First-principles data

WMo3Te8 in Imm2, +2% biaxial strain in the (010) plane by r²SCAN+rVV10 → hole mass (harmonic mean over directions) 1.148 m_e
wurtzite InN, +1.6% [0001] uniaxial strain by GGA-PBEsol → energy relative to the unstrained cell 2.030 meV/atom, uniaxial stress, positive in tension 2.914 GPa
rock-salt YS in Fm-3m by GGA-PBE → density of states within about 0.2 eV of the Fermi level 0.465 states/eV per atom, mean Fermi velocity 8.565 10⁵ m/s, Drude plasma energy (mean over directions) 6.723 eV, resistivity times mean free path, ρλ (mean over directions) 10.03 10⁻¹⁶ Ω m²
rhombohedral FePSe₃ in R3̄, rhombohedral, under 1.5 GPa pressure by LDA (remark: doubtful) → density of states within about 0.2 eV of the Fermi level 0.609 states/eV per atom